Calculated properties

compound, space group, case, theory, remark, formation energy [eV]
CoTeBr, Pmmn, "neutral Br-on-Te antisite (Br(Te)), supercell size: 24 atoms, reference: pure elements", DFT (LDA), doubtful: it includes the strain energy of another functional's geometry, -0.28
YRuIn3, Pm-3m, "neutral missing Y atom (V(Y)), supercell size: 30 atoms, reference: pure elements", DFT-PBEsol, -, 2.10
K5AgO2Cl2, Cmmm, "neutral missing K atom (V(K)) (13-fold site), supercell size: 30 atoms, reference: pure elements", SevenNet-l3i5 (machine-learned potential), -, 1.67
Ga3Al2P2Sb3, R3m, "neutral Ga-on-Al antisite (Ga(Al)) (next to 3 P and 1 Sb), supercell size: 30 atoms, reference: pure elements", PET-OMat-S (machine-learned potential), -, 0.30
Ga3P2As, Pmn21, "neutral missing Ga atom (V(Ga)) (next to 3 As and 1 P), supercell size: 24 atoms, reference: pure elements", DFT-r2SCAN, -, 3.96
TaOCl2Br, C2/m, "neutral O vacancy, 30-atom cell, from the pure elements", r2SCAN+rVV10, -, 6.41
TiV3C2Ge2, P3m1, "neutral Ge-on-vanadium antisite (Ge(V)) (site 2 of 3), supercell size: 32 atoms, reference: pure elements", DFT-HSE06, doubtful: it includes the strain energy of another functional's geometry, 5.19
VCrPd6, P4/mmm, "neutral C interstitial, 32-atom cell, from the pure elements", DFT-PBEsol, -, 1.09
V6FeIr, Pm-3, "neutral N at an interstitial site (N(i)), supercell size: 32 atoms, reference: pure elements", PET-OMat-S (machine-learned potential), -, -0.19
WSi5C6, Pmm2, "neutral missing C atom (V(C)) (site 2 of 4), supercell size: 48 atoms, reference: pure elements", DFT-PBEsol, -, 3.39
Mg4ZnIn5, P-1, "neutral Mg self-interstitial (Mg(i)), supercell size: 30 atoms, reference: pure elements", DFT-HSE06, doubtful: it includes the strain energy of another functional's geometry, 0.75
Ta2Ti3C5, R-3m, "neutral missing C atom (V(C)) (next to 6 Ti), supercell size: 40 atoms, reference: pure elements", DFT-r2SCAN, -, 1.10
TaMo15, Pm-3m, "neutral missing Mo atom (V(Mo)) (site 3 of 4), supercell size: 32 atoms, chemical potential limit: Ta-rich", DFT-PBEsol, -, 3.36
Au8Cu4Bi, C2/m, "neutral missing Au atom (V(Au)) (site 1 of 4), supercell size: 26 atoms, reference: pure elements", vdW-DF-C09, doubtful: it includes the strain energy of another functional's geometry, 1.38
InAlPAs, Pmm2, "neutral As-on-In antisite (As(In)) (next to 2 As and 2 P), supercell size: 32 atoms, reference: pure elements", DFT (LDA), doubtful: it includes the strain energy of another functional's geometry, 1.84
CaPt4Au8, C2/m, "neutral Au-on-Pt antisite (Au(Pt)), supercell size: 26 atoms, reference: pure elements", DFT-r2SCAN, -, 0.09
NiAuIn4, P4/mmm, "neutral Au vacancy, 24-atom cell, from the pure elements", optPBE-vdW, -, 0.97
FeIrB, Fdd2, "neutral C at an interstitial site (C(i)), supercell size: 24 atoms, reference: pure elements", DFT-PBEsol, -, 1.30
CaSb, P63/mmc, "neutral Ca-on-Sb antisite (Ca(Sb)), supercell size: 32 atoms, chemical potential limit: Sb-rich", DFT-r2SCAN, doubtful, 2.79
Hf3ZrC4, Pm-3m, "neutral missing C atom (V(C)) (next to 4 Hf and 2 Zr), supercell size: 32 atoms, reference: pure elements", PET-MAD-S 1.6 (machine-learned potential), -, 1.28
In3Al2AsSb4, C2, "neutral missing Sb atom (V(Sb)) (next to 2 Al and 2 In), supercell size: 30 atoms, reference: pure elements", DFT-HSE06, doubtful: it includes the strain energy of another functional's geometry, 3.46
Sn3Ge3Se5Te, P3m1, "neutral missing Sn atom (V(Sn)) (site 1 of 3), supercell size: 36 atoms, reference: pure elements", DFT-r2SCAN, -, 1.02
In3Ga2AlAs6, Pmm2, "neutral As vacancy (site 2 of 4), 24-atom cell, from the pure elements", DFT-HSE06, doubtful: it includes the strain energy of another functional's geometry, 3.12
Ga2AlAs3, Cc, "neutral missing As atom (V(As)) (site 2 of 3), supercell size: 48 atoms, reference: pure elements", DFT-r2SCAN, doubtful, 3.75
Nb3V2N5, P-6m2, "neutral missing Nb atom (Va(Nb)) (site 1 of 2), supercell size: 40 atoms, reference: pure elements", PET-OMat-S (machine-learned potential), -, 3.12
Au2Al, Cmc21, "neutral missing Au atom (V(Au)) (9-fold site), supercell size: 36 atoms, chemical potential limit: Al-rich", DFT-r2SCAN, -, 0.23
alpha-sodium tetrathioantimonate, -, "neutral H at an interstitial site (H(i)), supercell size: 32 atoms, reference: pure elements", DFT (LDA), doubtful: it includes the strain energy of another functional's geometry, 0.45
HfWZn4, F-43m, "neutral missing Zn atom (V(Zn)), supercell size: 24 atoms, reference: pure elements", AM05, doubtful: it includes the strain energy of another functional's geometry, 2.67
ZrNbRh6, P63/mmc, "neutral missing Zr atom (V(Zr)), supercell size: 48 atoms, reference: pure elements", SevenNet-0 (machine-learned potential), -, 3.65
AgGa4Al3, P-1, "neutral Al vacancy (12-fold site), 32-atom cell, from the pure elements", DFT-HSE06, doubtful: it includes the strain energy of another functional's geometry, 0.11
Co5NiCu2, Pmm2, "neutral missing Co atom (V(Co)) (next to 8 Co and 4 Cu), supercell size: 32 atoms, reference: pure elements", r2SCAN+rVV10, doubtful: it includes the strain energy of another functional's geometry, 1.58
tungsten(IV) selenide, P-6m2, "neutral missing W atom (V(W)) (site 1 of 3), supercell size: 36 atoms, chemical potential limit: Se-rich", r2SCAN+rVV10, doubtful, 3.21